Calculated properties

TaAg3Se4 [P-43m], temperature: 900, carriers: electrons, doping: 19
functional: r2SCAN
electron mobility μe at 900 K along the second-highest-mobility axis (AMSET): 4 cm² V⁻¹ s⁻¹
relative contribution of polar optical phonons to electron scattering in the pure crystal at 900 K: 64 %
Fröhlich scattering rate for electrons in the pristine material at 900 K: 115.0 per ps
AMSET carrier mobility at an n-type doping level of 10¹⁹ cm⁻³ and T = 900 K: 3 cm² V⁻¹ s⁻¹
AMSET n-type conductivity at 900 K for n = 10¹⁹ cm⁻³: 5 S/cm
peak n-type thermoelectric power factor S²σ at 900 K along the most favorable axis, from AMSET: 7.1 μW/(cm K²)